First-principles data

LiBaSnGe in Cmcm by DFT (PBEsol) => electrical resistivity of a square nanowire 8 nm wide at 300 K 44.4 μΩ·cm
orthorhombic Na2Ni3S4 in Fddd, orthorhombic by r2SCAN meta-GGA => density ρ 3.58 g/cc, energy relative to competing phases 5 meV per atom, cohesive energy per atom 3.85 eV atom⁻¹
CAs2O5 in P212121 by r2SCAN meta-GGA => density ρ 2.91 g/cc, energy relative to competing phases 34 meV per atom, cohesive energy per atom 4.71 eV atom⁻¹
half-Heusler YAuSn by r2SCAN, averaged at 300 K => ⟨mh*⟩ 0.35 m_e
MgBe2Br6 in C2/m by r2SCAN meta-GGA => ε∞ 3.39
LiTlSe2 in I-4m2 by r2SCAN meta-GGA => ε∞ 8.41
tetragonal K3BaMgSn in P4/nmm, tetragonal by r2SCAN meta-GGA => density ρ 2.03 g/cc, cohesive energy per atom 1.91 eV atom⁻¹
cubic NaThRuH6 in F-43m, cubic by linear response in r2SCAN => electron-phonon mass enhancement parameter λ at the r2SCAN level 0.42